{"compound": "short-circuited Pt(111)/wurtzite Al0.67Sc0.33N(0001)/Pt(111) capacitor", "system": "8 cation planes thick, ordered alloy with zigzag chains of the rarer cation, fcc Pt strained to fit the film, abrupt single-domain model, polarized from bottom to top, with one added N atom in the top electrode, one per 55 Å², neutral cell, planes counted from the interface that the polarization points away from", "method": "r²SCAN+rVV10", "remark": "not checked against measurements", "out-of-plane polar cation–anion displacement in cation layer 7 [Å]": 0.52, "out-of-plane polar cation–anion displacement in cation layer 8 [Å]": 0.56}